Within HSE06 (partly with r²SCAN force constants) + T-matrix and Boltzmann transport, the point defect In_C in 4H-SiC [P6_3mc, #186] (4H polytype, hexagonal carbon site, q = +1, 2 unpaired spins, without phonon-carrier scattering, defect density 1e20 cm⁻³) (remark: the same calculation in r2SCAN missed its lab check on dopants that give free carriers; leaves out scattering by the defect's spin or reorientation; from a small supercell, whose images affect the defect strongly) is found to have an average phonon-defect relaxation rate 1/τ at 2 THz, mass mismatch only of 1.2 ns⁻¹, an average phonon-defect relaxation rate 1/τ at 3 THz, mass mismatch only of 9.6 ns⁻¹, an average phonon-defect relaxation rate 1/τ at 4 THz, mass mismatch only of 66 ns⁻¹, an average phonon-defect relaxation rate 1/τ at 6 THz, mass mismatch only of 320 ns⁻¹, an average phonon-defect relaxation rate 1/τ at 8 THz, mass mismatch only of 81 ns⁻¹ and an average phonon-defect relaxation rate 1/τ at 12 THz, mass mismatch only of 74 ns⁻¹.